Simulation summary

According to the study of a defect (r2SCAN, against HSE06's band edges), a N-on-O substitution ($\mathrm{N_{O}}$) in CaSiO$_{3}$ perovskite (I4/mcm, no. 140) has a defect formation energy at mid-gap under the most favorable growth conditions of 1.56 eV.

At the the study of a defect (r2SCAN, against HSE06's band edges, with one trapped carrier's self-interaction removed) level, an Al-on-Si substitution ($\mathrm{Al_{Si}}$) in ZnBeSnSiN$_{4}$ (Pc, no. 7) shows a defect formation energy at mid-gap under the most favorable growth conditions of 0.90 eV.

According to the study of a defect (r2SCAN+rVV10, against HSE06's band edges, with one trapped carrier's self-interaction removed), Al on Si's site in SiSe2 (P21/c) has a defect formation energy at mid-gap under the most favorable growth conditions of -0.03 eV.

According to the study of a defect (r2SCAN, against HSE06's band edges), interstitial H in w-BN (P63mc) has a defect formation energy at mid-gap under the most favorable growth conditions of 5.42 eV.

At the the study of a defect (r2SCAN, against HSE06's band edges) level, interstitial Ni in YAlO3 (Pnma) shows a defect formation energy at mid-gap under the most favorable growth conditions of 5.82 eV and a Ni_i formation energy (E$_{F}$ at midgap, elemental Ni reference) of 5.82 eV.

At the the study of a defect (r2SCAN, against HSE06's band edges) level, an interstitial H atom ($\mathrm{H_{i}}$) in copper indium iodide (CuInI$_{4}$) (I$\bar{4}$, no. 82) shows a defect formation energy at mid-gap under the most favorable growth conditions of 2.13 eV.

According to the study of a defect (r2SCAN, against HSE06's band edges), an interstitial Cu atom ($\mathrm{Cu_{i}}$) in calcium aluminum tantalum oxide (Ca$_{2}$AlTaO$_{6}$) (R3, no. 146) has a defect formation energy at mid-gap under the most favorable growth conditions of 1.92 eV and a Cu_i formation energy (E$_{F}$ at midgap, elemental Cu reference) of 1.92 eV.

According to the study of a defect (r2SCAN+rVV10, against HSE06's band edges, with one trapped carrier's self-interaction removed), a Ge-on-As substitution ($\mathrm{Ge_{As}}$) in Al$_{5}$As$_{3}$S$_{3}$ (P2$_{1}$, no. 4) has a defect formation energy at mid-gap under the most favorable growth conditions of 0.84 eV.

According to the study of a defect (r2SCAN, against HSE06's band edges, with one trapped carrier's self-interaction removed), a P-on-S substitution ($\mathrm{P_{S}}$) in Sr$_{3}$GeS$_{4}$ (Pmn2$_{1}$, no. 31) has a defect formation energy at mid-gap under the most favorable growth conditions of 1.41 eV.

According to the study of a defect (r2SCAN, against HSE06's band edges), an Al-on-Si substitution ($\mathrm{Al_{Si}}$) in Cu$_{2}$CdSiTeSe$_{3}$ (Cm, no. 8) has a defect formation energy at mid-gap under the most favorable growth conditions of 0.28 eV.

At the the study of a defect (r2SCAN, against HSE06's band edges) level, a Co-on-Mg substitution ($\mathrm{Co_{Mg}}$) in magnesium zinc titanium oxide (MgZnTiO$_{4}$) (P4$_{1}$22, no. 91) shows a defect formation energy at mid-gap under the most favorable growth conditions of -0.30 eV.

According to the study of a defect (r2SCAN, against HSE06's band edges), an interstitial H atom ($\mathrm{H_{i}}$) in WPN (P3m1, no. 156) has a defect formation energy at mid-gap under the most favorable growth conditions of 2.44 eV.